Simulation summary

* TlBrF in Pm: AMSET without the carriers' screening of phonons (r²SCAN's bands fitted to HSE06's, with spin-orbit coupling) AMSET-calculated hole mobility μh at 900 K 1 cm² V⁻¹ s⁻¹, maximum p-type power factor at 900 K from AMSET 1.1 μW/(cm K²), thermoelectric power from AMSET for 10¹⁹ holes/cm³ at 900 K 476 uV/K, ZT_max (p-type, T = 900 K, κph assumed) 0.09, hole mobility μh at 900 K along the second-highest-mobility axis (AMSET) 0.0 cm² V⁻¹ s⁻¹, intrinsic hole–polar-phonon scattering rate at 900 K 1439.1 per ps
* Tl2Ti2O7 in C2/m: G0W0 with the Bethe-Salpeter equation (from r²SCAN) calculated optical band gap (G0W0-BSE) 2.96 eV, lowest direct exciton energy (G0W0+BSE) 3.03 eV, calculated excitonic binding energy entering the optical bandgap 0.26 eV
* Ag₃K₂RbAs₂ in R3̄m, temperature: 600, bands: hse06, carriers: holes, doping: 19: AMSET without the carriers' screening of phonons (r²SCAN's bands fitted to HSE06's, without spin-orbit coupling) thermoelectric power from AMSET for 10¹⁹ holes/cm³ at 600 K 444 uV/K, maximum p-type power factor at 600 K from AMSET 9.1 μW/(cm K²), maximum p-type power factor along the best axis at 600 K from AMSET 17.3 μW/(cm K²), ratio of the maximum p-type power factor along the best axis to the worst-axis power factor at the same carrier concentration (AMSET, 600 K) 2.9, ZT_max (p-type, T = 600 K, κph assumed) 0.39
* PtScGe in Pnma: r²SCAN+rVV10 bulk modulus K 152 GPa
* L21 AlZrPd₂, (331) facet: DFT-r2SCAN surface energy per unit area 1.67 J/m2
* Al₃CoLu₂ in P6₃/mmc: DFT-r2SCAN volume per atom 17.8 Å³ per atom
* Sn₂Te₅ in C2/m: HSEsol calculated Eg^dir 0.95 eV, volumetric mass density 6.11 g/cm³, ΔE vs. competing phases 73 meV atom⁻¹
* Cs2CdSnTe4 in I-4, (110) surface: DFT-r2SCAN surface energy per unit area 0.25 J/m2
* IrNiP in Pnma: DFT-r2SCAN net spin moment 0.00 μ_B/atom
* TaTmCa₂O₆ in Imm2: HSE06 with independent particles Abbe value based on the HSE06 electronic structure 39.3, electronic contribution to the relative permittivity from HSE06 bands at the independent-particle level 3.53, HSE06 absorption coefficient at 193 nm 20.84 per μm
* YbBr₂ in Pnnm: derived from first-order quasi-harmonic phonons in HSE06 (with r²SCAN's k-mesh correction) abs(mean αL − 17 × 10⁻⁶/K) at room temperature (HSE06) 6.30 ppm/°C
* Ge3P4 in P-43m: DFT-r2SCAN enthalpy of formation 0.03 eV/atom
* Sn₆Y₂Li in Cmmm: DFT-r2SCAN volumetric mass density 6.64 g/cm³, ΔE vs. competing phases 43 meV atom⁻¹, crystal binding energy relative to isolated atoms 3.72 eV/atom, total DOS at the Fermi energy 0.26 per eV per atom
* Ti3SiN2 in P63/mmc: DFT-PBEsol volumetric mass density 4.98 g/cm³, ΔE vs. competing phases 12 meV atom⁻¹, total DOS at the Fermi energy 0.38 per eV per atom
* SrGeTeO₆ in P312: DFT-HSE06 calculated Eg^dir 5.32 eV, bandgap calculated with spin–orbit coupling (SOC) 5.14 eV
* Cd₃Te₂Se in Imm2, start: r²SCAN, carriers: holes: G0W0@r²SCAN, with spin-orbit coupling where it matters, at 300 K hole DOS effective mass (G0W0) 0.47 m_e
* Hf₂CoN₂ in I4/mmm: r²SCAN, for the best-conducting or the mean polarisation (remark: above a zero of ε1 at 1.30 eV that is too damped to count) first plasmon energy Ep (best-conducting or mean polarisation) 18.97 eV
* Cr₂Sr₃S₆ in R3̄c: DFT-r2SCAN volumetric mass density 3.92 g/cm³, ΔE vs. competing phases 57 meV atom⁻¹, crystal binding energy relative to isolated atoms 4.50 eV/atom
* Ni₄HfAs₂ in P4₂/mnm, (210) facet, spin-restricted: DFT-r2SCAN workfunction 4.35 eV
* ZrLa₄N₄ in R3̄m: r²SCAN, for the best-conducting or the mean polarisation (remark: above a zero of ε1 at 2.12 eV that is too damped to count) first plasmon energy Ep (best-conducting or mean polarisation) 12.44 eV
* defect chalcopyrite Ga₂HgSe₄, (103) facet: DFT-r2SCAN surface energy per unit area 0.45 J/m2
* AuPd₂Te₆ in P3̄1m: rev-vdW-DF2 volumetric mass density 8.60 g/cm³, ΔE vs. competing phases 1 meV atom⁻¹, total DOS at the Fermi energy 0.59 per eV per atom
* Cu3Ga3SnSe8 in P-4, (102) surface: DFT-r2SCAN (remark: may be polar) surface energy per unit area 0.49 J/m2
* Al₅W in P6₃22: DFT-r2SCAN energy width of the hyperbolic regime 0.00 eV, C* 2, lightness index L* 79.7, red–green coordinate a* -2, yellowness (b*) 0.0, lowest plasma energy ħω_p over all polarisations 3.70 eV